Calculated properties

According to r2SCAN, Al4NiCo2 [No. 123] (remark: the magnetic order is undecided) has a magnetic moment per atom of 0.2 μ_B/atom.

At the r2SCAN+rVV10 level, Eu2SnCl6 [Immm] (remark: the magnetic order is undecided) shows a magnetic moment per atom of 1.6 μ_B/atom.

According to rev-vdW-DF2, CICl3 [No. 160] has a magnetic moment per atom of 0.0 μ_B/atom.

According to rev-vdW-DF2, WTa2Te6 [No. 156] has a magnetic moment per atom of 0.0 μ_B/atom.

At the r2SCAN level, palladium diphosphide (PdP2) [No. 15] shows a magnetic moment per atom of 0.0 μ_B/atom.

According to r2SCAN, barium chlorite (Ba(ClO2)2) [No. 5] has a magnetic moment per atom of 0.0 μ_B/atom.

According to r2SCAN, Cu3LiNa2N2 [No. 12] has a magnetic moment per atom of 0.0 μ_B/atom.

According to r2SCAN+rVV10, β-SnF2 [P212121] has a magnetic moment per atom of 0.0 μ_B/atom.

According to r2SCAN, Fe3GdB2 [No. 191] has a magnetic moment per atom of 0.4 μ_B/atom.

At the r2SCAN level, HgMg2Sr [No. 63] shows a magnetic moment per atom of 0.0 μ_B/atom.

According to r2SCAN+U, NiCoF6 [P-1] has a magnetic moment per atom of 0.0 μ_B/atom.

At the r2SCAN+rVV10 level, Lu3C4I2 [No. 12] shows a magnetic moment per atom of 0.0 μ_B/atom.